Calculations on SrAg2PbS4 in I-42m (-0.75% uniaxial strain along [100]) with DFT (r2SCAN) (remark: without LO-TO splitting) yield a maximum zone-center phonon frequency (no LO-TO splitting) of 307 cm^-1.